DFT results

We ran GGA-PBEsol on the (11-20) surface of Al2PtCa (R3m, #160) (10.8 Å slab) and found that its surface energy is 1.27 J/m2.
When the (010) surface of Zn2Ni4Y2La (C2/m, #12) (6.2 Å slab) is calculated with GGA-PBEsol, the surface energy is 1.50 J/m2.